Computed values

PBEsol run on IrCoGe2 (Fm-3m) finished: formation energy per atom = -0.1 eV atom⁻¹
HSE06 run on TiV3S8 (Immm) (remark: doubtful: it includes the strain energy of another functional's geometry) finished: formation energy per atom = -0.9 eV atom⁻¹
HSE06 run on Co4NiAg3 (Cmmm) (remark: doubtful: it includes the strain energy of another functional's geometry) finished: formation energy per atom = 0.2 eV atom⁻¹
TPSS run on InAl5Sb6 (Pm) (remark: doubtful: it includes the strain energy of another functional's geometry) finished: formation energy per atom = -0.1 eV atom⁻¹
HSE06 run on FePtNi2 (I-4m2) (remark: doubtful: it includes the strain energy of another functional's geometry) finished: formation energy per atom = -0.4 eV atom⁻¹
PBEsol run on LaAuCuPt (Cmc21) finished: formation energy per atom = -0.6 eV atom⁻¹
PBEsol run on La2PtPd2 (Immm) finished: formation energy per atom = -0.9 eV atom⁻¹
LDA run on NiCuSb2 (P-3m1) finished: formation energy per atom = -0.1 eV atom⁻¹